At the r2SCAN level, CaCu₂Ga₄Ni (space group No. 166) shows an electrons per atom (filled shells, Ni 3d) of 8.9, a band centre from the Fermi level (filled shells, Ni 3d) of -2.10 eV, an electrons per atom (filled shells, Cu 3d) of 9.7, a band centre from the Fermi level (filled shells, Cu 3d) of -3.74 eV, an electrons per atom (filled shells, Ga 4s) of 1.3 and a band centre from the Fermi level (filled shells, Ga 4s) of -6.60 eV.